Calculated properties

Ir3Y/a-HfO2 stack
functional: r2SCAN with HSE06 band edges
remark: a learned potential made the glass; doubtful
p-type SBH: 3.88 eV

SrSe (100) [Fm-3m] covered by Tm2O2S (0001) [P-3m1]
functional: r2SCAN+rVV10
work of interfacial separation: 0.578 J/m²
shortest nearest-neighbor distance across the interface: 2.60 angstrom
interface dipole: 0.429 eV

R-3c Al2O3(01-12) on I-42d CuInS2(101)
functional: r2SCAN+rVV10
work of interfacial separation: 0.668 J/m²
shortest nearest-neighbor distance across the interface: 2.15 angstrom
interface dipole: -1.02 eV

ScPtSb (110) [F-43m]/Cu3TaSe4 (110) [P-43m] interface
functional: r2SCAN+rVV10 with HSE06 band edges
hole barrier from the film into the substrate: 1.46 eV
electron barrier from the substrate into the film: -0.161 eV